Simulation summary

According to r2SCAN meta-GGA, rhombohedral CaCoPd₂Ga₄ (space group R-3m, #166) has a near-Fermi-level density of states (DOS, window half-width ≈ 0.2 eV) of 0.333 states/eV per atom, a DOS spin polarization near EF of -5.87 % and a maximum spin magnetic moment on a single atom of 1.229 μB.
At the HISS level, orthorhombic CoAu₄Cu₃ (space group Pmmm, #47) (remark: doubtful: it relaxed to a cell whose proportions differ from the given one's by over 8%) shows a near-Fermi-level density of states (DOS, window half-width ≈ 0.2 eV) of 0.213 states/eV per atom, a DOS spin polarization near EF of 2.22 % and a maximum spin magnetic moment on a single atom of 2.481 μB.
At the mBEEF level, D1a MoNi₄ (+2% isotropic strain within the (110) plane) shows a near-Fermi-level density of states (DOS, window half-width ≈ 0.2 eV) of 1.012 states/eV per atom.
According to WC, In3GaO (space group Pm-3m) has a near-Fermi-level density of states (DOS, window half-width ≈ 0.2 eV) of 0.583 states/eV per atom.
At the WC level, monoclinic Pb₂Te₅ (space group C2/m, #12) (remark: doubtful: it relaxed to a cell whose proportions differ from the given one's by over 8%) shows a near-Fermi-level density of states (DOS, window half-width ≈ 0.2 eV) of 0.398 states/eV per atom.
According to BEEF-vdW, tetragonal Fe₄CoPd₃ (space group P4/mmm, #123) has a near-Fermi-level density of states (DOS, window half-width ≈ 0.2 eV) of 0.778 states/eV per atom, a DOS spin polarization near EF of -67.36 % and a maximum spin magnetic moment on a single atom of 2.932 μB.
According to BEEF-vdW, hexagonal PdNi₇ (space group P-6m2, #187) has a near-Fermi-level density of states (DOS, window half-width ≈ 0.2 eV) of 1.987 states/eV per atom, a DOS spin polarization near EF of -83.95 % and a maximum spin magnetic moment on a single atom of 0.664 μB.
At the DFT-LDA level, tetragonal In₂Ag₂Sn₃ (space group I4/mmm, #139) shows a near-Fermi-level density of states (DOS, window half-width ≈ 0.2 eV) of 0.419 states/eV per atom.
According to DFT (PBEsol), tetragonal YAu₂GaAl (space group P4/nmm, #129) (+1.6% isotropic strain within the (001) plane) has a near-Fermi-level density of states (DOS, window half-width ≈ 0.2 eV) of 0.474 states/eV per atom and a mean in-plane stress (negative in compression) of 1.378 GPa.
According to r2SCAN meta-GGA, tetragonal CaCoSb₂ (space group P4/nmm, #129) (under an applied pressure of 6 GPa) has a near-Fermi-level density of states (DOS, window half-width ≈ 0.2 eV) of 0.505 states/eV per atom, a DOS spin polarization near EF of -2.41 % and a maximum spin magnetic moment on a single atom of 0.876 μB.
According to r2SCAN meta-GGA, orthorhombic ordered GaSe₀.₂₅S₀.₇₅ (space group Cmmm, #65) has a near-Fermi-level density of states (DOS, window half-width ≈ 0.2 eV) of 0.389 states/eV per atom.
According to HISS, orthorhombic Hf₃InP (space group Cmcm, #63) has a near-Fermi-level density of states (DOS, window half-width ≈ 0.2 eV) of 0.485 states/eV per atom.
According to rev-vdW-DF2, cubic PdCd (space group Pm-3m, #221) has a near-Fermi-level density of states (DOS, window half-width ≈ 0.2 eV) of 0.410 states/eV per atom.
At the DFT-LDA level, trigonal Co₂Ga₂Ge (space group P-3m1, #164) (+1% isotropic strain within the (0001) plane) shows a near-Fermi-level density of states (DOS, window half-width ≈ 0.2 eV) of 0.684 states/eV per atom.
At the BEEF-vdW level, TaWC2 (space group Imm2) shows a near-Fermi-level density of states (DOS, window half-width ≈ 0.2 eV) of 0.645 states/eV per atom.
According to HSE06 hybrid DFT, LiPtPd2 (space group P4/mmm) has a near-Fermi-level density of states (DOS, window half-width ≈ 0.2 eV) of 0.602 states/eV per atom, a ⟨vF⟩ of 4.597 10⁵ m/s, a Voigt–Reuss–Hill shear modulus of 48.96 GPa, an aggregate Young's modulus Y (VRH) of 132.0 GPa, a stiffness matrix element C11 of 190.5 GPa and a stiffness matrix element C12 of 93.01 GPa.